Ca<sub>7</sub>La<sub>5</sub>Os<sub>4</sub>O<sub>24</sub> (P1)
functional: r²SCAN
remark: the magnetic order is undecided
maximum atomic magnetic moment μ<sub>max</sub>: 1.37 μ_B
saturation magnetic polarisation J<sub>s</sub>: 0.02 T
energy of the lowest non-ferromagnetic order relative to the ferromagnetic state: -9.3 meV per magnetic atom

TaRu<sub>3</sub> (Pm-3m), (111) face
functional: RPBE
E<sub>ad</sub> of N using RPBE: -1.12 eV
E<sub>ad</sub> of O using RPBE: -0.90 eV
nitrogen adsorption energy minus oxygen adsorption energy calculated with the RPBE functional: -0.21 eV